First-principles data

| crystal | symmetry | case | method | remark | axial ¹⁹⁵Pt hyperfine coupling b (A∥ = a + 2b) [MHz] |
|---|---|---|---|---|---|
| alpha-Al2O3 | R-3c | interstitial Pt, charge +1, spin 1/2, about C1 symmetry, nucleus: Pt with 5 O at 2.02 to 2.31 Å and 1 Al at 2.19 Å, part of the defect and with the most spin | r2SCAN on HSE06 geometries | transition-metal guests' couplings missed their lab check; the orbital term is left out, and may be large; in a test radical the isotropic part was over 25% off the all-electron value | -277 |
| zinc-blende InP | F-43m, cubic | platinum-for-indium substitution, charge +1, spin 1, about Cs symmetry, nucleus: Pt with 4 P at 2.32 to 2.36 Å, part of the defect and with the most spin | PBEsol on HSE06 geometries | transition-metal guests' couplings missed their lab check; the ground state is unsure; the orbital term is left out, and may be large | -74.3 |